| crystal | space group | system | method | remark | result |
|---|---|---|---|---|---|
| Heusler HfPd2Al | Fm-3m | (110) surface, 4.5 Å film | r²SCAN | - | average DOS within approximately ±0.2 eV of the Fermi level 0.871 states/eV per atom |
| V4W3Mn (110) | P4/mmm, No. 123 | 10.6 Å thick | HSE | - | average DOS within approximately ±0.2 eV of the Fermi level 0.596 states/eV per atom |
| Co3Ni2Ag | P-6m2, No. 187 | - | GGA-PBEsol | - | average DOS within approximately ±0.2 eV of the Fermi level 1.056 states/eV per atom; spin polarization near the Fermi level -69.15 %; arithmetic mean of the Voigt and Reuss shear moduli 78.33 GPa; Young's modulus E in the Hill approximation 207.9 GPa; elastic tensor component C11 333.6 GPa; elastic tensor component C12 160.3 GPa |
| Ta2SnSe4 | Imm2, No. 44 | - | r²SCAN | - | average DOS within approximately ±0.2 eV of the Fermi level 0.359 states/eV per atom |
| Zr6C2N | - | (101) slab, t_film ≈ 10 Å, surface ∥ parent {301}_tet, Ge replacing the outermost C | WC | - | average DOS within approximately ±0.2 eV of the Fermi level 0.914 states/eV per atom |
| Ca3Zn2Ga (10-10) | P-3m1, No. 164 | 13.3 Å thick | GGA-PBEsol | - | average DOS within approximately ±0.2 eV of the Fermi level 0.744 states/eV per atom |
| SrRuPF | P4/nmm, No. 129 | - | DFT-LDA | - | average DOS within approximately ±0.2 eV of the Fermi level 0.296 states/eV per atom |
| Ni2AuZn (100) | I-4m2, No. 119 | 5.6 Å thick | r²SCAN | - | average DOS within approximately ±0.2 eV of the Fermi level 1.218 states/eV per atom |
| Ti5Co6Cu (001) | Immm, No. 71 | 18.1 Å thick | r²SCAN | - | average DOS within approximately ±0.2 eV of the Fermi level 0.777 states/eV per atom |
| ZrCo2Al | Fm-3m | (110) surface, 10.6 Å film | HSE12s | doubtful | average DOS within approximately ±0.2 eV of the Fermi level 0.436 states/eV per atom |
| Mo5Al3 | I4/mcm | (001) surface, 6.6 Å film | GGA-PBEsol | - | average DOS within approximately ±0.2 eV of the Fermi level 0.762 states/eV per atom |
| MoSi2-type Ti2Pd (101) | - | 8.8 Å thick | HSE | - | average DOS within approximately ±0.2 eV of the Fermi level 0.662 states/eV per atom |
| TiTa2NbC4 (100) | I-4m2, No. 119 | 8.8 Å thick | HSE12s | - | average DOS within approximately ±0.2 eV of the Fermi level 0.250 states/eV per atom |
| HfTaSnSe6 | Cm, No. 8 | two-dimensional crystal, 1-layer | TM | - | average DOS within approximately ±0.2 eV of the Fermi level 0.242 states/eV per atom |
| Mn2CoSb | F-43m | (110) surface, 4.2 Å film | DFT-LDA | - | average DOS within approximately ±0.2 eV of the Fermi level 0.836 states/eV per atom; spin polarization near the Fermi level -30.69 %; maximum local spin moment 4.049 μ_B |
| Y4SiSe3 (100) | I4/mmm, No. 139 | 14.3 Å thick | SG4 | - | average DOS within approximately ±0.2 eV of the Fermi level 0.393 states/eV per atom |
| Hf4GaAsN2 (11-20) | P-6m2, No. 187 | 4.9 Å thick | r²SCAN | - | average DOS within approximately ±0.2 eV of the Fermi level 0.482 states/eV per atom |
| CaAg3Ga3 (010) | P2_1/m, No. 11 | 8.7 Å thick | HSE12s | doubtful | average DOS within approximately ±0.2 eV of the Fermi level 0.358 states/eV per atom |
| Cs2AgF4 | I4/mmm | (100) surface, 11.1 Å film | DFT-LDA | - | average DOS within approximately ±0.2 eV of the Fermi level 0.413 states/eV per atom |
| Cu2Zn3 (100) | Fdd2, No. 43 | 8.7 Å thick | HSE | - | average DOS within approximately ±0.2 eV of the Fermi level 0.260 states/eV per atom |
| Ti5Ru6Al (001) | Immm, No. 71 | 19.3 Å thick | r²SCAN+SOC | - | average DOS within approximately ±0.2 eV of the Fermi level 0.371 states/eV per atom |
| Y2RhZn6 | P-3m1, No. 164 | - | GGA-PBEsol | - | average DOS within approximately ±0.2 eV of the Fermi level 0.591 states/eV per atom; arithmetic mean of the Voigt and Reuss shear moduli 25.47 GPa; Young's modulus E in the Hill approximation 70.25 GPa; elastic tensor component C11 142.1 GPa; elastic tensor component C12 62.29 GPa; elastic tensor component C13 82.80 GPa |
| MnSn (10-11) | P6/mmm, No. 191 | 4.2 Å thick | optB86b-vdW | doubtful | average DOS within approximately ±0.2 eV of the Fermi level 0.874 states/eV per atom; spin polarization near the Fermi level -46.59 % |
| Mg2Y3Ag (110) | P4/mmm, No. 123 | 5.2 Å thick | r²SCAN | doubtful | average DOS within approximately ±0.2 eV of the Fermi level 1.351 states/eV per atom |
| Au2AgZn | R-3m | (11-20) surface, 5.8 Å film | HSE | - | average DOS within approximately ±0.2 eV of the Fermi level 0.316 states/eV per atom |
| NbMoSe3Te | Pmn2_1, No. 31 | two-dimensional crystal, 2-layer slab | DFT-LDA | - | average DOS within approximately ±0.2 eV of the Fermi level 0.851 states/eV per atom |
| Al | - | (001) slab, ≈12 Å thick, Al → Nb substitution at the outermost Al sites | DFT-LDA | - | average DOS within approximately ±0.2 eV of the Fermi level 0.865 states/eV per atom |
| HfPd8Al2 (001) | Immm, No. 71 | 12.2 Å thick | r²SCAN+SOC | - | average DOS within approximately ±0.2 eV of the Fermi level 0.309 states/eV per atom |
| Zr6NO2 (001) | Pnnm, No. 58 | 9.7 Å thick | GGA-PBEsol | - | average DOS within approximately ±0.2 eV of the Fermi level 0.726 states/eV per atom |
| TaVSi (001) | Pnma, No. 62 | 11.8 Å thick | GGA-PBEsol | - | average DOS within approximately ±0.2 eV of the Fermi level 0.595 states/eV per atom |
| MnFe2Pt8 (100) | C2/m, No. 12 | 13.3 Å thick | DFT-LDA | - | average DOS within approximately ±0.2 eV of the Fermi level 1.046 states/eV per atom; spin polarization near the Fermi level -12.96 %; maximum local spin moment 3.624 μ_B |
| CaTaIr (101) | P4/nmm, No. 129 | 7.5 Å thick | vdW-DF-C09 | - | average DOS within approximately ±0.2 eV of the Fermi level 0.881 states/eV per atom |